Calculated properties

r²SCAN+rVV10 predicts that GeTa2O7 in P2_1/c has a formation energy per atom of -2.7 eV per atom.
r²SCAN predicts that YInHfTe5 in P21/m has a magnetic moment per atom of 0.0 μB/atom.
r²SCAN+U gives Na4Fe2RuOsO12 in P-1 a K0 of 126 GPa.
r²SCAN predicts that Sr2GeO4 in I4/mmm has a calculated Eg of 3.5 eV.
PBEsol+DMFT at 600 K with a fixed double counting gives Fe3GaAl2 in Pmmm a proportion of states on the magnetic ions at the poorer edge of the DMFT band gap, defined as 0 if the gap is absent or set by a broad band of 0.00 % and a site-averaged persistent magnetic moment μ_Fe in DMFT of 1.35 Bohr magnetons.
HSE06 predicts that Tl2Mg3PdO8 in R-3m has a calculated lowest direct bandgap of 2.78 eV.
r²SCAN gives Rb2CdOF2 in Immm a density ρ of 4.64 g/cm^3, an energy relative to the most stable decomposition products of 190 meV per atom and a cohesive energy per atom of 3.32 eV per atom.
When CuFeO2 (α) is measured, the formation enthalpy is -513 kJ/mol (298 K). r²SCAN+U predicts that CuFeO2 in I-42d has a formation energy per atom of -1.2 eV per atom.
PBEsol gives Mn6GaGe in I-4m2 a K0 of 163 GPa.
PBEsol predicts that LiCa4Ni3N4 in Pccm has a K0 of 96 GPa.
r²SCAN+rVV10 predicts that B3 BeTe has a magnetic moment per atom of 0.0 μB/atom.
r²SCAN gives a (311)-oriented surface of CoAl2 in Fm-3m (NSP calculation) a surface formation energy of 1.6 J/m².